Simulation summary

Formula & Symmetry & Case & Functional & ΔE_sub [eV] \\
\hline
tetragonal zircon BVO & #141 & Bi-site Ca, 1 in every 6 substituted & DFT-PBEsol & -2.58 \\